Relaxed structures from a DFT study of the reaction InCH3(g) → InCH3* (adsorption of a growth species) on clean InP(110)

They can include metastable forms and reference structures, such as a clean host or a free molecule. Learned potentials proposed many of the starting structures, and made any amorphous part.

A slab (CH15In31P30), relaxed in r2SCAN+rVV10 with the first 24 atoms held:
77
Lattice="12.4857 0 0 0 11.7716 0 0 0 27.5" pbc="T T F"
H 0 1.01 6
H 4.162 1.01 6
H 8.324 1.01 6
H 0 6.896 6
H 4.162 6.896 6
H 8.324 6.896 6
H 2.081 3.589 6.261
H 6.243 3.589 6.261
H 10.405 3.589 6.261
H 2.081 9.475 6.261
H 6.243 9.475 6.261
H 10.405 9.475 6.261
In 0 0 7.429
In 4.162 0 7.429
In 8.324 0 7.429
P 2.081 4.414 7.429
P 6.243 4.414 7.429
P 10.405 4.414 7.429
In 0 5.886 7.429
In 4.162 5.886 7.429
In 8.324 5.886 7.429
P 2.081 10.3 7.429
P 6.243 10.3 7.429
P 10.405 10.3 7.429
P 0 1.412 9.513
P 4.171 1.388 9.537
P 8.314 1.388 9.537
In 2.097 2.864 9.478
In 6.243 2.874 9.487
In 10.389 2.864 9.478
P 0 7.269 9.523
P 4.17 7.271 9.543
P 8.316 7.271 9.543
In 2.081 8.741 9.469
In 10.404 8.741 9.469
In 6.243 8.76 9.488
In 0 5.733 11.539
In 0 11.7 11.549
P 2.1 4.287 11.594
P 6.243 4.264 11.635
P 10.385 4.287 11.595
In 4.173 5.774 11.592
In 8.312 5.775 11.593
P 2.082 10.219 11.562
P 6.243 10.211 11.607
P 10.403 10.219 11.562
In 4.161 11.7 11.605
In 8.325 11.7 11.605
P 0 1.476 13.608
P 0 7.206 13.566
In 2.032 8.697 13.626
In 10.453 8.697 13.626
P 4.11 1.374 13.733
P 8.375 1.375 13.732
P 4.154 7.274 13.672
P 8.331 7.274 13.672
In 6.243 8.725 13.716
In 6.243 2.814 13.805
In 2.062 2.975 13.829
In 10.424 2.975 13.83
In -0.001 11.37 15.215
In 4.143 5.388 15.366
In 8.343 5.389 15.366
In 4.176 11.215 15.357
In 8.31 11.216 15.357
In 0 5.858 15.754
P 1.986 9.989 15.879
P 10.5 9.989 15.879
P 6.243 4.159 15.984
P 2.02 4.262 16.017
P 10.466 4.263 16.018
P 6.243 9.944 16.002
In 0 8.294 17.276
H 0.023 10.496 18.905
C -0.001 9.43 19.127
H 0.877 9.164 19.715
H 11.584 9.199 19.695

A slab (CH15In31P30), relaxed in r2SCAN+rVV10 with the first 24 atoms held:
77
Lattice="12.4857 0 0 0 11.7716 0 0 0 27.5" pbc="T T F"
H 0 1.01 6
H 4.162 1.01 6
H 8.324 1.01 6
H 0 6.896 6
H 4.162 6.896 6
H 8.324 6.896 6
H 2.081 3.589 6.261
H 6.243 3.589 6.261
H 10.405 3.589 6.261
H 2.081 9.475 6.261
H 6.243 9.475 6.261
H 10.405 9.475 6.261
In 0 0 7.429
In 4.162 0 7.429
In 8.324 0 7.429
P 2.081 4.414 7.429
P 6.243 4.414 7.429
P 10.405 4.414 7.429
In 0 5.886 7.429
In 4.162 5.886 7.429
In 8.324 5.886 7.429
P 2.081 10.3 7.429
P 6.243 10.3 7.429
P 10.405 10.3 7.429
P 4.162 1.412 9.513
P 8.333 1.388 9.537
P 12.475 1.388 9.536
In 2.065 2.864 9.478
In 6.259 2.864 9.478
In 10.404 2.875 9.487
P 4.162 7.269 9.523
P 8.332 7.271 9.543
P 12.477 7.271 9.543
In 2.08 8.741 9.469
In 6.243 8.741 9.469
In 10.404 8.76 9.487
In 4.162 5.732 11.538
In 4.162 11.701 11.549
P 2.061 4.286 11.594
P 6.263 4.287 11.595
P 10.404 4.264 11.636
In 8.335 5.775 11.593
In 12.474 5.774 11.593
P 2.079 10.22 11.561
P 6.244 10.219 11.562
P 10.404 10.212 11.606
In 0 11.701 11.605
In 8.322 11.701 11.606
P 4.161 1.476 13.609
P 4.162 7.205 13.564
In 2.13 8.696 13.623
In 6.193 8.696 13.625
P 0.051 1.375 13.733
P 8.271 1.375 13.733
P 0.007 7.274 13.672
P 8.316 7.274 13.673
In 10.405 8.725 13.715
In 10.404 2.814 13.807
In 2.099 2.976 13.829
In 6.223 2.977 13.83
In 4.164 11.371 15.217
In 0.017 5.389 15.367
In 8.303 5.39 15.368
In 8.336 11.214 15.356
In 12.47 11.216 15.357
In 4.159 5.862 15.755
P 2.177 9.989 15.874
P 6.146 9.986 15.878
P 10.403 4.16 15.985
P 2.14 4.263 16.018
P 6.18 4.265 16.019
P 10.404 9.943 16.002
In 4.15 8.297 17.282
H 4.954 10.133 19.15
C 4.14 9.411 19.151
H 3.189 9.932 19.256
H 4.27 8.722 19.986

A slab (CH15In31P30), relaxed in r2SCAN+rVV10 with the first 24 atoms held:
77
Lattice="12.4857 0 0 0 11.7716 0 0 0 27.5" pbc="T T F"
H 0 1.01 6
H 4.162 1.01 6
H 8.324 1.01 6
H 0 6.896 6
H 4.162 6.896 6
H 8.324 6.896 6
H 2.081 3.589 6.261
H 6.243 3.589 6.261
H 10.405 3.589 6.261
H 2.081 9.475 6.261
H 6.243 9.475 6.261
H 10.405 9.475 6.261
In 0 0 7.429
In 4.162 0 7.429
In 8.324 0 7.429
P 2.081 4.414 7.429
P 6.243 4.414 7.429
P 10.405 4.414 7.429
In 0 5.886 7.429
In 4.162 5.886 7.429
In 8.324 5.886 7.429
P 2.081 10.3 7.429
P 6.243 10.3 7.429
P 10.405 10.3 7.429
P 4.159 1.402 9.525
P 8.33 1.393 9.53
P 12.479 1.39 9.533
In 2.07 2.866 9.482
In 6.249 2.865 9.478
In 10.405 2.873 9.484
P 0 7.27 9.541
P 4.161 7.27 9.527
P 8.33 7.272 9.544
In 2.083 8.747 9.478
In 6.242 8.738 9.461
In 10.41 8.753 9.484
P 6.248 10.232 11.541
P 2.067 4.286 11.605
P 6.243 4.291 11.592
P 10.399 4.287 11.615
In 4.147 5.753 11.559
In 8.321 5.777 11.594
In 12.479 5.777 11.591
P 2.079 10.2 11.588
P 10.421 10.198 11.604
In 0.013 11.702 11.6
In 4.147 11.696 11.572
In 8.348 11.687 11.581
P 4.139 7.227 13.6
In 6.192 8.704 13.578
P 0.047 1.423 13.693
P 4.165 1.412 13.668
P 8.309 1.38 13.683
P 8.307 7.264 13.686
P 12.481 7.268 13.672
In 2.094 8.722 13.706
In 10.396 8.727 13.73
In 6.238 2.914 13.782
In 10.415 2.85 13.777
In 2.129 2.961 13.833
In 8.376 11.246 15.317
In 4.035 11.284 15.285
In 12.473 11.272 15.307
In 0.045 5.402 15.375
In 8.347 5.364 15.377
In 4.21 5.753 15.709
P 6.178 10.049 15.82
P 10.444 4.146 15.989
P 6.243 4.165 15.972
P 2.162 4.257 16.04
P 2.038 9.977 15.969
P 10.417 9.989 15.985
In 5.818 7.658 17.081
H 8.582 7.741 17.349
C 7.782 7.476 18.046
H 7.943 6.475 18.447
H 7.823 8.196 18.866
